First-principles data

Formula	Space group	Case	Functional	Calculated E_g(surface) [eV]
RbSb2 (20-1)	C2/m	outermost layer Sb, subsurface Sb and Rb	r2SCAN+rVV10	0.00
Ca2B2O5 (102)	P2_12_12_1	outermost layer O (out of CaBO2), subsurface Ca (out of CaO), BO, O (out of CaO), CaBO (out of CaBO2) and CaO2	DFT-r2SCAN	4.50
In7AlSb8	F-43m	(100) surface, ending in half a plane of In over 4 Sb	r2SCAN+rVV10	0.34
wolframite-type ZnWO4 (010)	-	outermost layer 2 O, subsurface Zn	DFT-r2SCAN	3.29